DFT results

formula & space group & case & theory & remark & result \\
\hline
amorphous SiO₂ with 4.1 OH per 100 Å² of surface & - & reaction O-H* + HfCl4 → O-HfCl3* + HCl at a full inhibitor layer of HCOOH (bound by HCOOH + OH* → CHO2* + H2O; 4.1 per nm²), less one molecule per cell,, 1.45 nm² supercell, gas pressure 10 Pa & transition-state theory on optB88-vdW//r²SCAN+rVV10 & not checked against measurements; one patch of a glass that a learned potential made; the slab has a lower form; with estimated vibrations & log10 of the net rate per site in s⁻¹ at 150 °C, for this reaction in the absence of competing ones 4.1; log10 of the net rate per site in s⁻¹ at 250 °C, for this reaction in the absence of competing ones 3.9; log10 of the net rate per site in s⁻¹ at 350 °C, for this reaction in the absence of competing ones 3.5 \\
interstitial C at the asymmetric 22° grain boundary (10 -9 -1 7)/(5 -11 6 7) in hcp Ru & - & site ranked 2 of 101 from the most stable by a learned potential, 0.84 solute atoms per nm² & PBEsol + Landauer transport & the same calculation in r2SCAN missed its lab check on pure metals' clean boundaries; the solute changed the boundary's structure; may not be converged & RA_doped − RA_clean -0.019 fΩ m²; RA product 0.648 fΩ m²; average electron reflection coefficient, incident from the (10 9̄ 1̄ 7) grain 50.0 %; average electron reflection coefficient, incident from the (5 1̄1 6 7) grain 51.2 %; area-normalized Landauer conductance 0.7805 ×10¹⁵ S/m² \\
a-Al₂O₃ functionalized with OH at 7.2 groups/nm² & - & surface O atom (bonded to 3 Al, and to Ta of the adsorbate; 1.7 Å below the adsorbate-free surface's top heavy atom) beside intact adsorbed TaF5, adsorption density 0.90 nm⁻² & HSE06 ΔSCF on r²SCAN+rVV10 geometries & its lab check passed, but had no case like this; one small patch, and a learned potential made the glass; the surface is metastable, as it has a lower form; a bond of the surface opens & O 1s binding energy (referenced to the vacuum level of the adsorbate-free surface, calibrated to one measured line) 536.14 eV; oxygen 1s core-electron binding energy shift (ΔCEBE) from the same level in the substrate 0.15 eV \\
vacuum-separated HfO₂ (011) slab containing 8 cation planes and constructed from the non-centrosymmetric orthorhombic structure (space group Pca2_1) & - & polar axis [001], H₂O-covered surfaces (3 H₂O/37 Å² each) & r²SCAN+rVV10 & not checked against measurements & ΔE_bulk of the parent phase relative to the m-phase (P21/c) 44.8 meV per cation \\
C6* (chain) → CCCC* + C2* on Mo(321) & - & chain-C6: a chain of bare carbon atoms & rev-vdW-DF2 & this method missed its lab check; further bonds break past the saddle & forward activation barrier from the adsorbed reactant 0.48 eV \\
gas-phase reaction PH2(OtBu) → PH + tBuOH & - & - & transition-state theory on CCSD(T)//PBE0-D3(BJ) & not checked against measurements; the products need a change of spin & log10[k∞(200 °C)/s⁻¹] -15.1; log10[k∞(300 °C)/s⁻¹] -10.0; log10[k∞(400 °C)/s⁻¹] -6.4 \\
anatase (TiO₂) & - & Nᵢ diffusion, path: the lowest for long-range travel, charge +3 & r²SCAN & not checked against measurements & ΔP_min, lowest principal value of the transition-state elastic dipole tensor less the orientational average of the ground-state one (P > 0 for expansion) -6.3 eV; intermediate principal value of the saddle-point elastic dipole tensor relative to the orientation-averaged ground state (positive = expansive) 0.2 eV; highest principal value of the activation elastic dipole tensor (saddle point minus orientation-averaged ground state, positive for expansion) 6.0 eV \\
the gas-phase reaction HfH → Hf + H & - & - & a collision-limit estimate on CCSD(T)//PBE0-D3(BJ) & not checked against measurements; spin-orbit coupling is treated only roughly & log10 of the upper-bound first-order rate constant (s⁻¹) in the high-pressure limit at 200 °C -12.3; log10 of the upper-bound first-order rate constant (s⁻¹) in the high-pressure limit at 300 °C -7.5; log10 of the upper-bound first-order rate constant (s⁻¹) in the high-pressure limit at 400 °C -4.2 \\
an O vacancy near the interface of SiO2 on the polar faces of 4H-SiC & - & 1.7 Å into the amorphous SiO2 from interface 2, the C face, (000-1), of 4H-SiC against SiO2, at a site bonded to 2 Si & HISS & one site in one model; the same calculation in HSE06 missed its lab check & spacing of the (q/q−1) and (q+1/q) charge transition levels, U_eff = ε(q/q−1) − ε(q+1/q), at q = +1 0.15 eV; spacing of the (q/q−1) and (q+1/q) charge transition levels, U_eff = ε(q/q−1) − ε(q+1/q), at q = 0 1.49 eV; spacing of the (q/q−1) and (q+1/q) charge transition levels, U_eff = ε(q/q−1) − ε(q+1/q), at q = -1 1.21 eV \\
ZrO₂ (polar orthorhombic Pca2₁) doped with Sc on 6.25% of the cation sublattice and charge-balanced by vacancies on 1.56% of O sites & - & (001) film, ε_xx = ε_yy = -1%, single SQS cell (Zr₃₀Sc₂O₆₃) & r²SCAN+rVV10 & - & ρ 5.951 g cm⁻³; effective phonon frequency of the polar modes 313 cm^-1 \\
a-InGaZnO₄ cooled at a rate of 270 × 10¹² K/s & - & O atom (bonded to 1 In, 2 Ga and 1 Zn; 2.96 Å from the defect) at an O vacancy (charge +2; the missing O was bonded to 1 In, 1 Ga and 1 Zn; nearest metals In at 2.6 Å, Zn at 2.7 Å, Zn at 2.8 Å, Ga at 2.9 Å and In at 3.1 Å) & LAK on r²SCAN geometries & such values missed their lab check; a learned potential made the glass; includes a lasting rearrangement of the glass & oxygen-17 quadrupolar coupling C_Q -2.38 MHz \\
Ga/Sb co-substituted rutile TiO₂ (4 Ga and 4 Sb per 8 f.u., each replacing one Ti) & - & lowest-energy configuration found, zero stress, space group P4̄21m, axes of the ideal rutile cell with a ≤ b & PBEsol on r²SCAN+rVV10 geometries & not checked against measurements & average oxygen Born charge along a -2.04 e; mean Born effective charge Z*_bb of O -2.04 e; average dynamical effective charge of oxygen in the c direction -2.18 e \\
CCHCHCHC on the mixed aluminum/scandium-terminated Al₃Sc (111) surface & - & - & RPBE//rev-vdW-DF2 & the same calculation in rev-vdW-DF2 missed its lab check & reaction energy of formation from gaseous CH₄ and gaseous H₂ 7.43 eV \\
gaseous HfCp2⁻ & - & quartet, anion of: bis(cyclopentadienyl)hafnium & ωB97M-V//ωB97X-D3(BJ) & more diffuse functions might bind the anion more & ΔE_el(quartet → doublet) 0.15 eV \\
one F atom replacing one O atom in amorphous In-Ga-Zn oxide (In:Ga:Zn atomic ratio 1:4:1) & - & at an O site with original bond lengths of 1.81 and 1.91 Å (Ga–O) and 2.12 Å (In–O), E_F at the CBM, relative to ½F₂ and ½O₂ & DD-PBE0 & a learned potential made the glass; not checked against measurements; one site in one model & energy of formation for charge state +1 -0.46 eV; energy of formation for charge state -1 0.34 eV \\
TaC & Fm-3m & Ru migration by the vacancy mechanism, on Ta's site, paired with a vacancy of Ta, rich limits set by the pure elements or spontaneous vacancies, ignoring other compounds & optB86b-vdW on r²SCAN geometries & the same calculation in r2SCAN missed its lab check; diffusion in real samples may be far faster & E_a for diffusion, equilibrium c_v, Ta-rich 7.65 eV; E_a for diffusion, equilibrium c_v, C-rich 7.05 eV \\
reaction W((CH3)3CN)2(N(CH3)2)2(g) + 2 SiH3CH3(g) → WSi2(s) + 2 CH3C(CH2)CH3(g) + 2 CH3NCH2(g) + 2 HCN(g) + 7 H2(g) & - & - & r²SCAN+rVV10//rev-vdW-DF2 & this method missed its lab check, putting depositions too far uphill & electronic contribution to the reaction energy 8.08 eV; reaction free energy at 200 °C with each gas at 1 bar 0.40 eV; reaction free energy at 300 °C with each gas at 1 bar -0.93 eV; reaction free energy at 400 °C with each gas at 1 bar -2.28 eV \\
amorphous SiBCN network in which 8% of the atoms are hydrogen (simulation cell Si₂₈B₂₄N₅₄C₈H₁₀) & - & reaction Si-C + NH3 → Si-NH2 + H-C of one molecule with one Si-C bond, at one 1.93 Å bond picked for a low transition state, with the attacked Si bonded to 3 N and 1 C, and the leaving C to 2 B and 2 Si at angles of 95°, 112° and 129° to the bond, before the molecule comes & r²SCAN+rVV10 & the glass is a bond-switching model & Bader effective charge of the Si being attacked 2.89 e; leaving C Bader charge -2.44 e \\
clean NiSi(010) (Pnma setting, b the shortest axis) & - & O atom (bonded to Ru, and to Si of the surface; one of 3 alike) of intact adsorbed RuO4, adsorption density 0.89 nm⁻² & r²SCAN ΔSCF on r²SCAN+rVV10 geometries & its lab check passed, but had no case like this; the thin slab distorts; the surface is metastable, as it has a lower form; partly dissociated, with a bond stretched by over 18%; at best metastable, as a reacted form is lower & O 1s BE (vs. E_F, one-point calibration to experiment) 529.20 eV \\
I & Immm, orthorhombic & r2SCAN-optimized geometry with lattice parameters a < b < c & r²SCAN + SOC & without dispersion, so weakly bound layers or chains may lie too far apart; the lattice has imaginary phonons at 295 K in one or more functionals & ballistic-limit conductance per cross-sectional area, current crossing the (111) plane 0.605 ×10¹⁵ S/m² \\
gaseous Au(CNMe) & - & name: (methyl isocyanide)gold & CCSD(T)//ωB97X-D3(BJ) & not checked against measurements & vertical IE 6.43 eV; IP_ad 6.34 eV; electron affinity (adiabatic, anion in loosely held pieces) 1.88 eV; E(neutral) − E(anion) at the optimised anion geometry (weakly bound fragments) 2.80 eV \\
Cu & Fm-3m & Cd on Cu's site & RPBE & the same calculation in PBEsol missed its lab check & V_rel 9.3 Å³; formation energy sensitivity to equibiaxial tensile strain in the (111) plane, ∂E_form/∂ε -94 meV/%; formation energy change per unit tensile strain under [100] uniaxial stress -13 meV/% \\
3C-SiC & F4̄3m, cubic & Be incorporated on the C sublattice, neutral defect with 2 unpaired electrons & r²SCAN & - & d_NN(Be–Si) 2.02 Å; radial force constant of the shortest Be–Si pair 9.4 eV/Å²; Be–Si distance (2nd to 3rd nearest Si atoms) 2.04 Å; k_stretch(Be–Si) for the 2nd–3rd closest Si atoms to Be 8.6 eV/Å²; Be–Si distance (4th nearest Si atom) 2.06 Å; bond-stretching force constant k between Be and its 4th closest Si atom 8.6 eV/Å² \\
single Ti atom on freestanding monolayer 1H-MoSe₂ with one Mo and its six coordinating Se atoms removed & - & - & RPBE on r²SCAN+rVV10 geometries & not checked against measurements; may not be converged; the empty opening is metastable; a trap on the path costs more to leave; leaving the opening costs more & through-sheet diffusion barrier from where the atom lands 0.55 eV \\